Simulation summary

Formula; Symmetry; System; Functional; Remark; Result; experimental value
Br2Cl2Cs3Rb; I4/mmm, #139; -; GGA-PBE; -; volume 45.7 Å³/atom; -
Au3CuSn4; C2/m; -; GGA-PBEsol; -; density of states within about 0.2 eV of the Fermi level 0.324 states/eV per atom; -
HfN4Zr3; C2/m, #12; neutral Zr vacancy (site 1 of 3), 32-atom host supercell; LDA; -; density of states within about 0.4 eV of the Fermi level 0.248 states/eV per atom; -
Si3VW3Zr2; Amm2, #38; -; PET-OMat-S (machine-learned potential); -; "transverse speed of sound in a polycrystal 3.124 km/s; elastic Debye temperature 411.0 K"; -
β-N4Si3; P63/m, #176; substitutional B impurity at the Si site, on 1 of 12 sublattice sites; PBE+D3; doubtful: the moment doesn't fit the electron count, so bands are partly filled on this k-mesh; "theoretical widest gap near the Fermi level 4.128 eV; theoretical gap between filled and empty levels 0.000 eV"; undoped N4Si3 (amorphous): band gap = 5.0 eV (stoichiometric)
Al2C4Mo3Ta3; P3m1, #156; -; SCAN; -; density of states within about 0.4 eV of the Fermi level 0.412 states/eV per atom; -
InSbTe3; R3m, #160; two-dimensional crystal, 2L; LDA; doubtful; work function 4.83 eV; -
SiSn; P63/mmc; (0001) surface, 13.8 Å film, hydrogen-capped; TPSS; -; ionization potential 4.62 eV; -
CuLiS8Ti4; F-43m, #216; -; AM05; doubtful; density of states within about 0.4 eV of the Fermi level 0.469 states/eV per atom; -
orthorhombic CuSe2 (001) surface; -; 9.5 Å thick; PBE+D3(BJ); doubtful: it includes the strain energy of another functional's geometry; surface energy 0.68 J/m2; -
Ir3O8W; R-3, #148; substitutional N impurity at the O site (next to 3 Ir), 6.25% N doping; GGA-PBEsol; -; "lattice constant a 6.968 Å; lattice constant c 8.416 Å; mean distance from the doped site to its 3 nearest neighbours 1.904 Å; change in volume per atom 0.125 %"; -
KAg3Se2; C2/m; (100) surface, 15.1 Å film; GGA-PBE; -; "mean distance to the nearest neighbour 2.796 Å; distance between the film's outermost nuclei 13.59 Å; shortest distance between two atoms 2.550 Å"; -
GaInSb2; P3m1, #156; substitutional Zn impurity at the In site, on 1 of 9 sublattice sites; r²SCAN; -; "lattice constant a 4.445 Å; lattice constant c 7.358 Å; mean distance from the doped site to its 4 nearest neighbours 2.625 Å; change in volume per atom -1.845 %"; -
Cd2MnS3; P3m1, #156; -; GGA-PBE; not the ground state; "elastic constant C13 38.08 GPa; elastic constant C33 88.48 GPa; elastic constant C44 14.86 GPa; largest spin moment on one atom 4.149 μB; Poisson's ratio (Hill average) 0.359"; -
α-HgNa (001) surface; -; 10.7 Å thick; GGA-PBE; -; work function 2.79 eV; -
In2SSe; Pm, #6; two-dimensional crystal, 2L; PBE+D3; -; ionization potential 5.93 eV; -
Hf3Zr2Sn; Pmm2; Y substituting for Zr (site 3 of 3), 1 in 8; vdW-DF-cx; -; density of states within about 0.4 eV of the Fermi level 0.947 states/eV per atom; -
SnGe; P3m1; Pb substituting for Ge (site 1 of 3), 1 in 12; r²SCAN; -; "lattice constant a 4.372 Å; lattice constant c 10.80 Å; mean distance from the doped site to its 4 nearest neighbours 2.831 Å; change in volume per atom 2.626 %"; -
CdZnO2; R3m; neutral O interstitial, 28-atom cell, from the pure elements; GGA-PBE; doubtful: it includes the strain energy of another functional's geometry; formation energy 1.47 eV; -
Sb2Se3; Pnma; -; HSE06@PBE; -; theoretical band gap 1.20 eV; band gap = 1.2 eV (orthorhombic, 0 K, approximate)
CaMgS2 (10-10) surface; R-3m, #166; 4.5 Å thick; GGA-PBE; -; electron affinity 2.81 eV; -
Al2GaP3; P3m1, #156; neutral Ga-on-P antisite (next to 1 Al and 3 Ga), 24-atom host supercell; PBEsol+D3(BJ); -; theoretical gap between filled and empty levels 0.000 eV; -
CdS2SeZn2 (100) surface; I-4m2, #119; 4.0 Å thick; r²SCAN; -; electron affinity 3.37 eV; -
InGaN2; I-42d; Pb substituting for Ga, 1 in 8; r²SCAN; -; "lattice constant a 4.827 Å; lattice constant c 9.510 Å; mean distance from the doped site to its 4 nearest neighbours 2.214 Å; change in volume per atom 3.193 %"; -